Calculated properties

Crystal; System; Theory; Shortest bond from adsorbate F to surface Ru [Å]
F2 adsorbed on Ru(0001)-(2×2)-O with 0.25 ML O in hcp hollows; coverage 0.99 per nm², reacted: split into 2 × F (on Ru), 1 F-F bond opened; RPBE; 1.95